[BLYP] CdPdSr in P6̄m2 (remark: doubtful): mean Fermi speed = 6.262 10⁵ m/s
[PBEsol+SOC] PdTi in P4/nmm (remark: doubtful): mean Fermi speed = 2.367 10⁵ m/s